First-principles data

crystal; symmetry; system; functional; result
pyrochlore lutetium titanate; -; -; DFT-HSE06; net moment 0.00 μB per atom
CsTe4; P2_1/c; (001) face; DFT-r2SCAN; ionization potential 3.76 eV
PbGeTeO6; P312; -; DFT-r2SCAN; calculated least direct gap 3.08 eV
HgP; R-3m; -; r2SCANh; volume 24.5 Å³ per atom
Ag2ZnSiTe4; I-42m; -; r2SCAN+rVV10; bulk modulus 50 GPa
TiV2O4; Fd-3m; -; r2SCAN+U; lowest optical vibration 182 cm⁻¹
BiRhS; P2_13; -; HSE06 with spin-orbit coupling where it matters, at 300 K; density-of-states mass of the holes in HSE06 1.27 mₑ
BaCa2(AsO4)2; R-3m; -; G0W0 with spin-orbit coupling; calculated band gap 7.00 eV
ZrFe6Ge4; R-3m; -; DFT-r2SCAN; energy of formation -0.22 eV per atom
Ba2Sn3O8; C2/m; (22-1) face; DFT-r2SCAN; surface energy 0.87 J/m²
CsBaBi2; Pmmm; -; DFT-r2SCAN; net moment 0.00 μB per atom
LaRu2Al2B; P4/mmm; -; DFT-r2SCAN; bulk modulus 139 GPa